Computed values

(10-10)-oriented MgIn6Sn2 surface (space group P-3m1), t_film = 9.0 Å by DFT (PBEsol) -> E_vac − EF 4.0 eV
(1 0 0)-oriented PdAuAg4 surface (space group C2/m), t_film = 4.3 Å by r²SCAN+SOC (remark: doubtful) -> E_vac − EF 4.2 eV
VSb3Se8 (space group R-3m), sheet, 2 layers by DFT (LDA) -> E_vac − EF 5.5 eV
Th2NSbO, (100)-oriented film, approx. thickness 10 Å, Hf instead of the outermost Th by DFT (PBEsol) -> E_vac − EF 3.6 eV
TiPt, (110) film, about 8 Å thick, with Au for the outermost Pt by DFT (PBEsol) -> E_vac − EF 4.3 eV
(0 0 1)-oriented Sr2Ga2Ge surface (space group C2/m), t_film = 10.5 Å by hybrid DFT (HSE06) -> E_vac − EF 2.7 eV
(0 0 1)-oriented CaLa2Zn surface (space group Immm), t_film = 18.4 Å by DFT (PBEsol) -> E_vac − EF 2.6 eV
(1 0 0)-oriented VGe2 surface (space group I4/mmm), t_film = 8.1 Å by WC -> E_vac − EF 4.3 eV
(1 0 1)-oriented Co3Pt2Al surface (space group P4/mmm), t_film = 10.4 Å by hybrid DFT (HSE06) -> E_vac − EF 4.5 eV
(1 1 0)-oriented TaCu5 surface (space group P4/mmm), t_film = 3.8 Å by DFT (LDA) -> E_vac − EF 4.6 eV
(1 0 0)-oriented Zr2PdAl2 surface (space group P4/mbm), t_film = 9.7 Å by DFT (PBEsol) -> E_vac − EF 3.6 eV
Ag4In5, (100) film, about 10 Å thick, with Au for the outermost In by TM (remark: doubtful: the cells may differ in a second way, such as a distortion that only some of them made, so their differences needn't come from the stated change) -> E_vac − EF 4.2 eV
(11-20)-oriented Pt2NiAgAl6 surface (space group P3m1), t_film = 4.2 Å by DFT (r2SCAN) -> E_vac − EF 4.7 eV
PdNb2S2Se4 (space group C2/m), sheet, 2 layers by DFT (r2SCAN) -> E_vac − EF 5.4 eV
Hf2TaSSe5 (space group Cm), 2D sheet, 2-layer slab by HSE06+D3(BJ) (remark: doubtful) -> E_vac − EF 5.0 eV
(1 0 0)-oriented Ir2Si surface (space group Pnma), t_film = 7.9 Å by DFT (r2SCAN) -> E_vac − EF 5.0 eV
(0 0 1)-oriented Pb5Se4Te surface (space group Immm), t_film = 10.9 Å by DFT (PBEsol) -> E_vac − EF 4.5 eV
(0 1 0)-oriented Ti3MoSi4 surface (space group Cmc2_1), t_film = 9.9 Å by hybrid DFT (HSE06) -> E_vac − EF 4.2 eV
WMo (space group Amm2), (010) surface, 8.9 Å film by AM05 -> E_vac − EF 4.4 eV
(1 1 0)-oriented Mg8La surface (space group I4/mmm), t_film = 20.3 Å by DFT (LDA) -> E_vac − EF 3.5 eV
(1 0 1)-oriented Ag9Cu surface (space group P4/m), t_film = 6.8 Å by DFT (r2SCAN) -> E_vac − EF 4.1 eV
BaZn (space group Pm-3m), (110) surface, 16.9 Å film by vdW-DF-cx -> E_vac − EF 1.0 eV
La6In2N, (111) film, about 12 Å thick (on the ordered crystal's own axes), with Tl for the outermost In by DFT (r2SCAN) -> E_vac − EF 3.0 eV
(11-20)-oriented CoPt2Pd surface (space group R-3m), t_film = 4.1 Å by PBEsol+SOC -> E_vac − EF 5.0 eV
TaH2, (111)-oriented film, approx. thickness 10 Å, Cl instead of the outermost H by vdW-DF3-opt2 -> E_vac − EF 3.8 eV
(11-20)-oriented PtAg3 surface (space group R-3m), t_film = 4.2 Å by DFT (r2SCAN) -> E_vac − EF 4.4 eV
(1 0 0)-oriented Sc4Bi2O surface (space group I4/mmm), t_film = 4.3 Å by DFT (r2SCAN) -> E_vac − EF 3.6 eV
CaMg2Cu2 (space group Cmc21), (110) surface, 8.1 Å film by DFT (r2SCAN) -> E_vac − EF 3.5 eV
In8Sn3 (space group C2/m), (100) surface, 5.1 Å film by GAM -> E_vac − EF 4.0 eV
(0 0 1)-oriented Y4Ga2N surface (space group I4/mmm), t_film = 14.8 Å by r²SCAN+D3(BJ)+SOC -> E_vac − EF 2.9 eV
CaPd4In2, (100)-oriented film, thickness t ≈ 12 Å (ordered-cell indices) by HSEsol -> E_vac − EF 3.5 eV
(1 1 0)-oriented MgRh2Si surface (space group Fm-3m), t_film = 6.3 Å by DFT (LDA) -> E_vac − EF 4.5 eV